Q: What does RPBE give for Ag [Cmcm] (remark: doubtful: it includes the strain energy of another functional's geometry)?
A: The ΔE vs. FCC is 94.66 meV atom⁻¹.